Simulation summary

Q: What does rev-vdW-DF2//r2SCAN+rVV10 give for the reaction H* + H* → H2(g) (recombinative desorption; both atoms leave one Si atom) with both atoms from the first of two neighbouring top atoms that aren't dimerised (SiH-H and GeH-H) on H-covered Si(001)-2×1 (2.36 nm² cell) (remark: r2SCAN+rVV10 missed its lab check on barriers)?
A: The activation barrier is 1.85 eV and the reverse barrier (from the adsorbed products) is 0.22 eV.